We ran HSE on V_O–H complex near the a-HfO₂/a-InGa₃Zn₂O₈ interface (2.0 angstroms inside the HfO₂ (amorphous) from interface 1) (remark: one site in one model; the passivant doesn't stay bonded at the defect) and found that its net spin magnetic moment in charge state +3 is 0.00 Bohr magnetons, its nearest-neighbor distance of the H atom, to O, charge state +3 is 0.985 Å and its IAO-based partial atomic charge on H at total charge +3 is 0.35 e.
We ran PBEsol on r²SCAN+rVV10 geometries on Ta in place of Hf paired with N in place of O at the 180° domain wall on (010) in polar orthorhombic (Pca21) Hf0.5Zr0.5O2 (tetragonal pattern preserved, polar layers aligned, layered cation ordering along c, charge state 0, defect at (0, 0, 0) and (0.25, -0.25, 0.25) in the nonpolar parent cell, 3-fold coordinated O site, one defect per 53 Å² of wall area, wall motion with O remaining inside its cation tetrahedron) (remark: not checked against measurements; the wall slides freely from some places) and found that its Ea for domain-wall motion past the defect (overall, easy direction) is 0.262 eV and its overall energy barrier for the domain wall to pass the defect, harder direction is 0.653 eV.
When an O atom (neighbours Ga at 1.82 Å (which has 4 O), Zn at 1.93 Å (4 O), In at 2.11 Å (4 O); 2.73 Å from the defect) at an O vacancy (charge +1; the missing O was bonded to 1 In and 3 Zn; nearest metals In at 1.8 Å, Zn at 2.2 Å, Zn at 2.4 Å, Zn at 2.5 Å and Ga at 3.5 Å) in non-crystalline InGaZnO₄ formed by cooling at 270 kelvin per picosecond is calculated with r²SCAN (remark: a learned potential made the glass; it may ionize in a larger cell; this form is never the stable one in HSE06), the l = 0 component of the spin population in the atom's PAW augmentation sphere is 0.009 electrons and the α minus β p-electron population in the atom's PAW sphere is 0.049 electrons.
When tetrakis(ethylmethylamido)hafnium adsorbed on a full inhibitor layer of acetylacetone (enol) (bound by Hacac + OH* → C5H7O2* + H2O; 3.3 per nm²), less one molecule per cell, on amorphous HfO₂ with 6.7 OH/nm² (1.19 nm² periodic slab, gas held at 10 Pa) is calculated with transition-state theory on optB88-vdW//r²SCAN+rVV10 (remark: not checked against measurements; crowded by its periodic images; one patch of a glass that a learned potential made; with estimated vibrations), the log10(equilibrium coverage) of the molecularly adsorbed species at 250 °C, as a fraction of sites and with reactions neglected is -4.7.
We ran ωB97M-V//r²SCAN+rVV10 on CF₃(ads) on a-SiO₂, OH site density 4.1 /nm² (coverage 0.69 per nm², reacted: split into CF2 (on O) and F (on Si), 1 C-F bond opened) (remark: the same calculation in r2SCAN+rVV10 missed its lab check; one small patch, and a learned potential made the glass; the surface is metastable, as it has a lower form; other products may be lower) and found that its reactive adsorption energy relative to the gas-phase molecule (negative = exothermic) is -1.42 eV.
We ran r²SCAN on a suspended (110)-oriented film, 0.2 nm in thickness, of NiAl (#221) (1-atomic-layer slab, [001] transport direction, 300 K) (remark: not checked against measurements) and found that its ballistic conductance normalised to width is 2.19 G₀/nm, its G_ballistic/A is 0.838 ×10¹⁵ S/m², its ratio of ballistic conductance per cross-sectional area to that of the bulk is 0.849 and its relative conductivity σ/σ_bulk (constant-τ approximation, same τ for both) is 0.445.
When a Ga atom (neighbours O at 1.82, 1.88, 1.90 and 1.93 Å; H at 2.04 Å; nearest metal Ga at 2.87 Å; 2.04 Å from the defect) at interstitial H (charge 0; as H on metal; nearest metals Ga at 2.0 Å, Ga at 2.7 Å, Ga at 2.8 Å, Ga at 3.0 Å and Ga at 3.1 Å) in indium gallium oxide (amorphous, 1 In per 2 Ga) is calculated with LAK on r²SCAN geometries (remark: a learned potential made the glass; this form is never the stable one in HSE06), the l = 0 component of the spin population in the atom's PAW augmentation sphere is -0.007 electrons, the α minus β p-electron population in the atom's PAW sphere is 0.004 electrons and the spin-up minus spin-down d occupation in the atom's PAW sphere is 0.018 electrons.
We ran ωB97M-V/SMD//B3LYP-D4 on the aqueous oxidation of the Ge-Si bond of GeHF2-SiH3 (a cluster model of SiGe) by peracetic acid (3 further explicit waters, etchant at 1 mol/L, multistep oxidation) (remark: this method missed its lab check) and found that its electronic energy ΔE of the prereaction complex referenced to the free reactants is -32.4 kJ/mol, its electronic energy change from the isolated reactants to the first TS (silicon–oxygen bond formation and hydrogen transfer) is 10.4 kJ/mol, its electronic energy of the intermediate relative to the separated reactants (with the bond whole) is 8.3 kJ/mol, its electronic energy of the second transition state relative to the separated reactants (2 Ge-O bonds form, Ge-Si breaks, O-O breaks and 2 H transfers) is 21.4 kJ/mol and its ΔE_elec of the product complex vs. separated reactants is -502.5 kJ/mol.
When SiH₃CH₃(ads) → CH₃(ads) + SiH₃(ads) on RhSi(011) with Si termination, MnP structure type, axes b < a < c is calculated with r²SCAN+rVV10//rev-vdW-DF2 (remark: the same calculation in rev-vdW-DF2 missed its lab check), the reaction barrier measured from the adsorbed reactant is 2.01 eV and the ETS relative to the gas-phase reactant is 1.42 eV.
When Si–C bond scission in Si(OSiH₃)₂(OH)-CH₃, a molecular model of low-k organosilicate glass, via acidic hydrolysis with H₃O⁺ in water (dissociative mechanism, 3 additional explicit waters, etchant concentration 1 mol/L) is calculated with ωB97M-V/SMD//B3LYP-D4 (remark: this method missed its lab check; the change with temperature is unreliable; probably too high, as the hydronium must stay beside the bond), the largest free energy barrier at 80 °C measured from the reactants or any preceding minimum is 204.7 kJ/mol, the log10 of the pseudo-first-order Eyring rate constant per bond in s⁻¹ at 80 °C and 1 mol/L etchant is -17.4, the largest free energy barrier at 160 °C measured from the reactants or any preceding minimum is 220.5 kJ/mol and the log10 of the pseudo-first-order Eyring rate constant per bond in s⁻¹ at 160 °C and 1 mol/L etchant is -13.6.
We ran ωB97M-V//ωB97X-D3(BJ) on the gas-phase dissociative ionization e⁻ + Mo(NtBu)(NH2)2 → Mo(NtBu)(NH2) + NH2⁺ + 2 e⁻ (remark: not checked against measurements; a ground state's spin is unsure) and found that its thermodynamic threshold (T = 0 K) is 14.60 eV.
When L10 VRh (relaxed using the r2SCAN functional) is calculated with LAK (remark: the lattice has imaginary phonons at 295 K in one or more functionals), the resistivity–mean free path product for transport along a, constant-λ approximation is 5.05 ×10⁻¹⁶ Ω m², the c-axis ρ₀λ figure of merit in the constant-mean-free-path approximation is 5.90 ×10⁻¹⁶ Ω m² and the ρ×λ figure of merit (constant mean free path, from the isotropic average of the conductivity tensor) is 5.30 ×10⁻¹⁶ Ω m².
When a Si dangling bond (backed by two Si and one Ge, a model of the Pb1 centre) near the interface of SiO₂ on biaxially strained Si₀.₇₅Ge₀.₂₅(001) (in-plane lattice constant of Si) (1.0 Å into the Si0.75Ge0.25 from interface 1, total charge +1, reaction: Si-H + H in a bond of the channel → bare Si + H2) is calculated with HSE06 + transition-state theory with a kT/h prefactor (remark: one path at one site in one model; the H2 is bound to the site; this method missed its lab check), the zero-point-corrected log10 of the reverse reaction rate in s⁻¹ at 125 °C is 7.0 and the zero-point-corrected log10 of the reverse reaction rate in s⁻¹ at 400 °C is 9.7.
We ran RPBE ΔSCF on r²SCAN+rVV10 geometries on a surface Co atom (bonded to 7 Si, and to Se of the adsorbate; 0.5 Å below the adsorbate-free surface's top heavy atom) beside reacted H2Se (split into HSe (on Co and Si) and H (on Co)) on clean CoSi₂(111) surface with Si–Co–Si trilayer termination (areal coverage of 0.91 per square nanometer) (remark: its lab check passed, but had no case like this; other products may be lower) and found that its EB(Co 2p3/2) − EB(substrate Co 2p3/2) is -0.21 eV.
When (Ca, Zr)-codoped w-AlN with Ca on 8.33% and Zr on 8.33% of cation sites (stress-free, single Al₄₀Ca₄Zr₄N₄₈ special quasirandom structure, lowest-barrier path found without constraints for polarization reversal in 48 formula units) is calculated with DFT-LDA (remark: not checked against measurements), the ΔEsw (switching barrier) is 70.9 meV per formula unit.
When C on Si's site next to interstitial H in β-Si3N4 (P63/m) (charge 0, spin 1/2, about Cs symmetry, nucleus: Si with 4 N at 1.73 Å, 4.87 Å from the atom with the most spin, mean of 2 alike) is calculated with r²SCAN on HSE06 geometries (remark: this charge is never the stable one; the isotropic part lacks core polarization), the Fermi-contact hyperfine coupling a for silicon-29 is -3.50 MHz and the anisotropic HF interaction constant b for ²⁹Si (defined by A∥ = a + 2b) is -0.27 MHz.